{"compound": "Os₂RuZr₃", "space_group": "P3̄m1, trigonal", "method": "r2SCAN", "magnetization M [μB/atom]": 0.00}
{"compound": "Ca₅Ge₃", "space_group": "I4/mcm, tetragonal", "method": "PBEsol", "magnetization M [μB/atom]": 0.00}
{"compound": "MnN₂Si", "space_group": "Pca2₁, orthorhombic", "method": "r2SCAN", "magnetization M [μB/atom]": 0.00}
{"compound": "Pd3PtAl4", "space_group": "I4/mmm", "method": "r2SCAN", "magnetization M [μB/atom]": 0.00}
{"compound": "GeRh₂TeZr₂", "space_group": "P4̄m2, tetragonal", "method": "PBEsol", "magnetization M [μB/atom]": 0.00}
{"compound": "Ti₅C₄H", "space_group": "P3m1, trigonal", "method": "r2SCAN", "magnetization M [μB/atom]": 0.00}
{"compound": "Ba₃LaMo₂O₁₂V₂", "space_group": "Pn3̄m, cubic", "method": "r2SCAN", "magnetization M [μB/atom]": 0.00}
{"compound": "Na₃O₇W₂", "space_group": "P4₂/mnm, tetragonal", "method": "r2SCAN+rVV10", "magnetization M [μB/atom]": 0.00}
{"compound": "Li2Mg4InGa3Al2Te10", "space_group": "P2", "method": "r2SCAN+rVV10", "magnetization M [μB/atom]": 0.00}
{"compound": "Ti3Ta5", "space_group": "P-4m2", "method": "r2SCAN", "magnetization M [μB/atom]": 0.00}
{"compound": "Cu₄Na₈O₁₆SnTi₃", "space_group": "P1̄, triclinic", "method": "r2SCAN+U", "remark": "the magnetic order is undecided", "magnetization M [μB/atom]": 0.12}
{"compound": "magnesioferrite (Fe₂MgO₄)", "method": "r2SCAN+U", "magnetization M [μB/atom]": 0.00, "measured": "saturation moment per atom = 0.157 μB (spinel, extrapolated to 0 K)"}
{"compound": "BLaN₂", "space_group": "P2₁, monoclinic", "method": "r2SCAN+rVV10", "magnetization M [μB/atom]": 0.00}
{"compound": "Ga₆Mg₄Pt₇", "space_group": "Im3̄m, cubic", "method": "r2SCAN", "magnetization M [μB/atom]": 0.00}
{"compound": "BeO₃Si", "space_group": "R3̄c, rhombohedral", "method": "HSE06", "magnetization M [μB/atom]": 0.00}
{"compound": "SrNbO3", "space_group": "Imma", "method": "r2SCAN", "magnetization M [μB/atom]": 0.00}